Computed values

r2SCAN gives interstitial H near the interface of Al2O3 on cation-terminated In0.5Ga0.5As(001) (0.6 Å into the amorphous Al2O3 from interface 1, the upper cation-terminated (001) face of In0.5Ga0.5As against Al2O3, bonded to 1 O at charge +1, bonded to 1 O at charge -1, Fermi level at the VBM of In0.5Ga0.5As, against H2 molecules) (remark: one site in one model; includes a wider rearrangement of the stack; the H stays a proton, with its electrons on the stack's own atoms; not checked against measurements) a formation energy (charge -1) of 1.55 eV.
r²SCAN+rVV10//rev-vdW-DF2 gives Ir(EtCp) adsorbed on Ir(100) (remark: the same calculation in rev-vdW-DF2 missed its lab check) a formation energy (against Ir(s), CH4(g) and H2(g)) of 5.30 eV.
HISS predicts that interstitial O near the interface of Hf₀.₅Zr₀.₅O₂/SiO₂ on Si(001) (1.9 Å into the amorphous Hf0.5Zr0.5O2 from interface 2, the first interface of SiO2 with Hf0.5Zr0.5O2, bonded to 2 Hf + 1 O at charge 0, bonded to 2 Hf + 1 Zr at charge -2, Fermi level at the VBM of Si, against O2 molecules) (remark: one site in one model; not checked against measurements) has a formation energy (charge 0) of 0.27 eV and a formation energy (charge -2) of -2.11 eV.
r2SCAN predicts that substitutional Mg on an Ga site near the amorphous HfO₂/amorphous InGa₃Zn₂O₈ interface (0.5 Å into the amorphous InGa3Zn2O8 from interface 2, at a site bonded to 4 O, Fermi level at the VBM of amorphous InGa3Zn2O8, against hcp Mg and α-Ga) (remark: one site in one model; not checked against measurements) has a formation energy (charge +1) of -0.83 eV, a formation energy (charge 0) of -0.16 eV and a formation energy (charge -1) of 0.08 eV.
RPBE on r²SCAN geometries predicts that a neutral missing silicon atom in cubic ruthenium monosilicide (RuSi) (Pm3̄m, no. 221) (rich limits set by the pure elements or spontaneous vacancies, ignoring other compounds) (remark: not checked against measurements) has a formation energy (Ru-rich) of 0.00 eV and a formation energy (Si-rich) of 0.47 eV.
r²SCAN+rVV10//rev-vdW-DF2 gives adsorbed CH₃N on Al-terminated Ni₂Al₃(101̄1) (remark: the same calculation in rev-vdW-DF2 missed its lab check) a formation energy (against CH4(g), NH3(g) and H2(g)) of -0.22 eV.
RPBE//rev-vdW-DF2 gives CH₃O adsorbed on the Ru(0001) surface precovered with 5.9 × 10^14 CH₃/cm² (1.02 nm² cell) (remark: the same calculation in rev-vdW-DF2 missed its lab check on clean surfaces) a formation energy (against CH4(g), H2O(g) and H2(g)) of 1.49 eV and a change in adsorption energy from the clean surface (positive if weaker) of 0.31 eV.
r²SCAN+rVV10//rev-vdW-DF2 predicts that NH₂NH on MeCp-covered Rh(211) (MeCp coverage 1.7 nm⁻²) (1.78 nm² cell) (remark: the same calculation in rev-vdW-DF2 missed its lab check on clean surfaces; the layer has a lower arrangement that the search missed; the slab's lower magnetic state isn't used) has a formation energy (against NH3(g) and H2(g)) of 0.60 eV.
optB86b-vdW on r²SCAN geometries gives a neutral missing osmium atom in cubic intermetallic OsAl (Pm3̄m, no. 221) (remark: not checked against measurements) a formation energy (against bulk Os) of 1.36 eV.
r²SCAN+rVV10//rev-vdW-DF2 predicts that CH₃C(CH₃)NCCH₃ on the Al/Cu-terminated (101) facet of the θ phase of CuAl₂ (remark: the same calculation in rev-vdW-DF2 missed its lab check) has a formation energy (against CH4(g), NH3(g) and H2(g)) of 5.16 eV.
HSE06 (relaxed in HSE06) gives self-trapped holes (a peroxide at charge +2) in amorphous InGaZnO4 of low density (5.53 g/cm³) (on atoms within a few Å of an O site at the top of the valence band, originally bonded to Ga at 1.95 Å, Zn at 1.97 Å, Zn at 2.04 Å, Zn at 2.08 Å, Fermi level at the conduction band minimum, against the perfect film) (remark: a learned potential made the glass; not checked against measurements, and a related check on crystals missed; one site in one model) a formation energy (charge +2) of 2.68 eV.
HSE06 gives V_O near the interface of orthorhombic Hf₀.₅Zr₀.₅O₂ with its (100) face on amorphous Al₂O₃ (0.1 Å into the amorphous Al2O3 from interface 2, at a site bonded to 2 Al + 1 Hf + 1 Zr, Fermi level at the VBM of orthorhombic Hf0.5Zr0.5O2, against O2 molecules) (remark: one site in one model; a lower structure may be missing; not checked against measurements) a formation energy (charge +2) of -2.66 eV.
r2SCAN predicts that interstitial Ge near the interface of HfO2/SiO2 on Si0.75Ge0.25(001) strained to Si (7.0 Å into the Si0.75Ge0.25 from interface 4, the lower (001) face of Si0.75Ge0.25 against SiO2, bonded to 2 Ge + 4 Si at charge +2, bonded to 3 Si at charge -2, Fermi level at the VBM of Si0.75Ge0.25, against Ge) (remark: one site in one model; not checked against measurements) has a formation energy (charge +2) of 3.63 eV, a formation energy (charge +1) of 3.95 eV, a formation energy (charge 0) of 3.92 eV and a formation energy (charge -1) of 4.54 eV.
optB88-vdW//rev-vdW-DF2 predicts that CC(O)CC(CF₂)O adsorbed on the Al/Cu-terminated (001) surface of η2-CuAl, indexed with b < c < a (remark: the same calculation in rev-vdW-DF2 missed its lab check) has a formation energy (against CH4(g), H2O(g), HF(g) and H2(g)) of 7.73 eV.
r²SCAN+rVV10//rev-vdW-DF2 gives SiH2CH3 adsorbed on Si-terminated IrSi(011) (axes b < a < c) precovered with 8.9 CH3 per nm² (1.57 nm² cell) (remark: the same calculation in rev-vdW-DF2 missed its lab check on clean surfaces; the layer has a lower arrangement that the search missed) a formation energy (against CH4(g), SiH4(g) and H2(g)) of -0.52 eV and a change in adsorption energy from the clean surface (positive if weaker) of 1.07 eV.
HISS predicts that V_Ga near the interface of pseudomorphic Al₀.₅Ga₀.₅N on GaN(0001) (3.6 Å into the GaN from interface 1, the Ga face, (0001), of GaN against Al0.5Ga0.5N, at a site bonded to 4 N, Fermi level at the VBM of GaN, against α-Ga) (remark: one site in one model; the defect moves or rebonds away from this site; a hybrid's energy for a metal is a doubtful reference; not checked against measurements) has a formation energy (charge +3) of 4.96 eV and a formation energy (charge +2) of 6.36 eV.
RPBE//rev-vdW-DF2 gives SiH₃SiH₂SiH₂_ad on the NiSi(111) facet terminated by both Ni and Si and already bearing CH₂CHCH₂ at a surface density of 1.7 nm⁻² (1.16 nm² cell) (remark: the same calculation in rev-vdW-DF2 missed its lab check on clean surfaces) a formation energy (against SiH4(g) and H2(g)) of -0.08 eV and a change in adsorption energy from the clean surface (positive if weaker) of 0.04 eV.
HISS gives interstitial H near the interface of SiO2 on Ge(001) (1.0 Å into the amorphous SiO2 from interface 2, bonded to 1 O at charge +1, bonded to 1 Ge at charge -1, Fermi level at the VBM of Ge, against H2 molecules) (remark: one site in one model; its rebonding leaves an atom further out short of a bond; its depth differs with its charge; not checked against measurements) a formation energy (charge -1) of 1.62 eV.
RPBE//rev-vdW-DF2 predicts that CH₃NH* on Pt(111) (remark: the same calculation in rev-vdW-DF2 missed its lab check) has a formation energy (against CH4(g), NH3(g) and H2(g)) of 1.55 eV.
rev-vdW-DF2 gives NiCl on the Si-terminated (111) surface of NiSi₂ precovered with 8.7 Cl/nm² (1.15 nm² cell) (remark: this method missed its lab check on clean surfaces; the surface itself rearranges; the layer rearranges into a higher form than its reference, and a lower one may exist) a formation energy (against Ni(s), HCl(g) and H2(g)) of 0.11 eV and a change in adsorption energy from the clean surface (positive if weaker) of 1.46 eV.
RPBE//rev-vdW-DF2 gives SiH2CH3 adsorbed on Si-terminated tetragonal MoSi2(112) precovered with 19.4 Mo per nm² (1.24 nm² cell) (remark: the same calculation in rev-vdW-DF2 missed its lab check on clean surfaces; the surface itself rearranges; the layer rearranges into a lower form than its reference; an adsorbed state may be short-lived) a formation energy (against CH4(g), SiH4(g) and H2(g)) of -2.11 eV and a change in adsorption energy from the clean surface (positive if weaker) of -1.95 eV.
r²SCAN+rVV10//rev-vdW-DF2 predicts that CH2CH2OH adsorbed on Mo(110) precovered with 10.7 O per nm² (1.12 nm² cell) (remark: the same calculation in rev-vdW-DF2 missed its lab check on clean surfaces; the layer rearranges into a lower form than its reference; the layer has a lower arrangement that the search missed) has a formation energy (against CH4(g), H2O(g) and H2(g)) of 0.98 eV and a change in adsorption energy from the clean surface (positive if weaker) of 0.07 eV.
r2SCAN gives interstitial O near the interface of amorphous HfO2 on amorphous InGaZnO4 (1.1 Å into the amorphous InGaZnO4 from interface 1, bonded to 1 Hf + 1 O + 1 Zn at charge +2, bonded to 2 In + 1 Zn at charge -2, Fermi level at the VBM of amorphous InGaZnO4, against O2 molecules) (remark: one site in one model; the defect moves or rebonds away from this site; not checked against measurements) a formation energy (charge 0) of 0.64 eV.
HISS gives an O-vacancy defect close to the Al₂O₃-on-InAs(001) interface (InAs termination: In) (1.8 Å into the amorphous Al2O3 from interface 2, the lower cation-terminated (001) face of InAs against Al2O3, at a site bonded to 3 Al, Fermi level at the VBM of InAs, against O2 molecules) (remark: one site in one model; the defect moves or rebonds away from this site; not converged with the cell's size; a lower structure may be missing; not checked against measurements) a formation energy (charge +2) of 0.72 eV.